PBEsol ΔSCF on r²SCAN+rVV10 geometries predicts that an N atom (in C8H25N4Zr; bonded to 2 C and Zr; one of 3 alike) of reacted Zr(NMe2)4 (turned into C8H25N4Zr (with H from the slab, on O)) on α-quartz SiO2(0001) with 9.7 geminal silanols per nm² (coverage 0.70 per nm²) (remark: its lab check passed, but had no case like this; other products may be lower) has a N 1s core-electron binding energy (CEBE) from the adsorbate-free substrate's vacuum level on a scale anchored to one measured line of 402.76 eV.
HSE06 ΔSCF on r²SCAN+rVV10 geometries gives a surface N atom (bonded to 2 H and Si, and to Zn of the adsorbate; donating an H bond to N; level with the adsorbate-free surface's top heavy atom) beside the adsorbed product of the step N-H* + ZnEt2 → N-ZnEt* + C2H6 on β-Si3N4 (0001) with surface densities of 6.0 nm⁻² for NH2 and 6.0 nm⁻² for NH (surface concentration Γ = 0.67 nm⁻²) (remark: its lab check passed, but had no case like this; the product may have lower forms) a N 1s core-electron binding energy (CEBE) from the adsorbate-free substrate's vacuum level on a scale anchored to one measured line of 402.55 eV and a N 1s relative binding energy (substrate line set to zero) of 2.11 eV.